Task: estimate the r²SCAN result for nickel thioindate in Fd-3m, no. 227.
Answer: DOS within ~0.4 eV of EF 0.395 states/eV per atom, spin polarization near the Fermi level -88.45 % and largest local spin magnetic moment μ_spin 1.312 μ_B